Calculated properties

When GaAlIn2O6 in Cm, No. 8 is calculated with MACE-MPA-0 (machine-learned potential), the cell volume per atom is 12.0 Å3/atom.